Simulation summary

We ran DD-RSH-CAM on Ta_Y in rhombohedral YOF and found that its ZPL for capture of a valence-band hole (initial charge state +1) is 5.78 eV, its Franck–Condon shift for hole capture at charge +1 is 1.61 eV, its mean phonon energy ħω for hole capture at q = +1 is 71 meV, its lower bound on the electron–phonon coupling strength (Huang–Rhys S) for hole capture at defect charge +1 is 22.7, its classical activation energy for non-radiative capture of a hole by the defect with charge +1 is 2.70 eV and its luminescence band maximum for radiative capture of a hole by the defect with charge +1 is 4.17 eV.
When P_i in 4H-SiC is calculated with r2SCAN with HSE06 band edges (remark: a lower state may be missing; an unsure finite-size correction), the ZPL of the conduction-band-to-defect transition (initial charge state +3) is 1.72 eV, the lattice relaxation energy for electron capture by the +3 charge state is 0.74 eV and the emission bandwidth at 300 K for electron capture by a center of charge +3 is 0.49 eV.
We ran HSE06 hybrid DFT on Mo on In's site in bixbyite In2O3 in Ia-3 (on the 24d site with 6 O neighbours at a mean 2.19 Å) (remark: a lower state may be missing) and found that its ZPL for capture of a valence-band hole (initial charge state +2) is 1.61 eV, its Franck–Condon shift for hole capture at charge +2 is 0.94 eV, its mean phonon energy ħω for hole capture at q = +2 is 72 meV, its lower bound on the electron–phonon coupling strength (Huang–Rhys S) for hole capture at defect charge +2 is 13.0, its classical activation energy for non-radiative capture of a hole by the defect with charge +2 is 0.12 eV and its luminescence band maximum for radiative capture of a hole by the defect with charge +2 is 0.67 eV.
When P_N in α-Si3N4 (on the 6c site with 3 Si neighbours at a mean 1.73 Å) is calculated with r2SCAN with HSE06 band edges, the ZPL for capture of a valence-band hole (initial charge state -2) is 4.82 eV, the Franck–Condon shift for hole capture at charge -2 is 1.60 eV, the mean phonon energy ħω for hole capture at q = -2 is 79 meV, the lower bound on the electron–phonon coupling strength (Huang–Rhys S) for hole capture at defect charge -2 is 20.3, the classical activation energy for non-radiative capture of a hole by the defect with charge -2 is 1.63 eV and the luminescence band width at 300 K for capture of a hole by the defect with charge -2 is 0.88 eV.